DFT results

At the r2SCAN meta-GGA level, Au7Ga in Fm-3m shows a calculated density of 17.30 g/cc, an average nearest-neighbor distance of 2.907 Å, a lattice parameter a of 8.223 Å and a mean Au-site bond distance (CN = 12) of 2.907 Å. According to r²SCAN+D3(BJ), Sc2Si in P-3m1 has a calculated density of 2.673 g/cc, an average nearest-neighbor distance of 2.634 Å, a lattice parameter a of 3.753 Å, a unit cell dimension c of 6.009 Å and a mean Si-site bond distance (CN = 6) of 2.634 Å.